DFT results

C11H11ClN2O (P21) by r²SCAN+rVV10 -> theoretical band gap E_g 2.85 eV
RbInH4 (No. 88) by HSE -> theoretical band gap E_g 5.14 eV
In(TeO3)Cl (No. 14) by HSE -> theoretical band gap E_g 4.44 eV
Tl2Sr(SeO4)2 (No. 166) by GW (G0W0@r²SCAN) -> theoretical band gap E_g 6.43 eV
HfZr2Ga9 (No. 123) by r²SCAN -> theoretical band gap E_g 0.00 eV
FeBO3 (No. 62) by r²SCAN+U -> theoretical band gap E_g 2.52 eV
Cu2IrO6 (No. 58) by HSE -> theoretical band gap E_g 0.00 eV
C4H7NO4 (No. 4) by HSE -> theoretical band gap E_g 6.23 eV
MnSnS4 (No. 10) by HSE -> theoretical band gap E_g 0.83 eV
KPSe2S (No. 71) by HSE -> theoretical band gap E_g 1.90 eV
TlAsO3 (No. 163) by HSE -> theoretical band gap E_g 2.95 eV
Ba2GaTaO6 (No. 166) by r²SCAN -> theoretical band gap E_g 4.26 eV